Calculated properties

Task: estimate the ωB97M-V//r2SCAN+rVV10 result for the reaction CCTBA → Co2(CO)5(C6H10)* + CO (CCTBA = dicobalt hexacarbonyl tert-butylacetylene) on methylated amorphous SiO2 (a model of SiOCH), with 2.8 Si-CH3 and 1.4 OH per nm² (1.45 nm² cell) (remark: not checked against measurements; its electronic state is in doubt; one patch of a glass that a learned potential made; the slab may have a lower form).
Answer: ΔE$_{r}$ for non-interacting reactants going to non-interacting products 0.23 eV

Q: What does HSE06-D3(BJ)//r2SCAN+rVV10 give for a full inhibitor layer of 1-octanethiol (bound by OctSH + OH* → C8H17S* + H2O) on amorphous HfO2 with 6.7 OH per nm² (1.19 nm² cell, 4.2 molecules per nm²) (remark: r2SCAN+rVV10 missed its lab check on layers' densities and losses; one patch of a glass that a learned potential made; the full layer is unfavourable at 200 °C and 100 Pa)?
A: The average energy change of the reaction per molecule is -0.42 eV.

Task: estimate the transition-state theory on optB88-vdW//r2SCAN+rVV10 result for the reaction [C8H17S]* + HfCp(NMe2)3 → NMe2* + [C8H17S]Hf(C5H5)(NMe2)2 (HfCp(NMe2)3 = (cyclopentadienyl)tris(dimethylamido)hafnium) at a full inhibitor layer of 1-octanethiol (bound by OctSH → C8H17S* + ½ H2; 5.7 per nm²), less one molecule per cell, on bare Ru(0001) (1.57 nm² cell, gas at 10 Pa) (remark: not checked against measurements; from a constrained structure, not a true saddle; the reference layer relaxed to a lower form; with estimated vibrations).
Answer: log10(k/s⁻¹) from the adsorbed state at 250 °C -47.7

Task: estimate the rev-vdW-DF2//r2SCAN+rVV10 result for the reaction Co(CO)3(NO) → O* + C3CoNO3* at a full inhibitor layer of butanethiol (bound by BuSH → C4H9S* + ½ H2; 5.6 per nm²) on bare TiN(100) (1.78 nm² cell) (remark: not checked against measurements; a higher saddle may lie on the way; an unconfirmed saddle; the inhibitors move aside, over an unknown barrier; the reference layer relaxed to a lower form).
Answer: E$_{TS}$ − E(separated reactants) 2.71 eV and transition-state destabilization by the inhibitor (positive if raised), inhibited minus uninhibited surface at their respective best sites 3.95 eV

Q: What does r2SCAN+rVV10 give for the reaction MoF6 → MoF6* (between the inhibitors) at a full inhibitor layer of ethanol (bound by EtOH → C2H5O* + ½ H2; 6.7 per nm²) on bare W(110) (1.48 nm² cell) (remark: not checked against measurements; the top may be a constrained point on the way into the layer)?
A: The E$_{TS}$ − E(separated reactants) is -1.25 eV.

Task: estimate the transition-state theory on optB88-vdW//r2SCAN+rVV10 result for the reaction C4H11O3Si* + H2O → Si(nBu)(OH)3 + OH* at a full inhibitor layer of butyltrihydroxysilane (bound by Si(nBu)(OH)3 → SiC4H11O3* + ½ H2; 5.4 per nm²) on bare Cu(111) slab (1.48 nm² slab cell, gas phase at 10 Pa) (remark: r2SCAN+rVV10 missed its lab check on layers' densities and losses; a higher saddle may lie on the way; a lower path may exist).
Answer: log₁₀ of the net reaction rate per surface site (s⁻¹) at 150 °C, side reactions ignored -9.3, log₁₀ of the net reaction rate per surface site (s⁻¹) at 250 °C, side reactions ignored -5.7, log₁₀ of the net reaction rate per surface site (s⁻¹) at 350 °C, side reactions ignored -3.2 and log₁₀ of the net reaction rate per surface site (s⁻¹) at 450 °C, side reactions ignored -1.9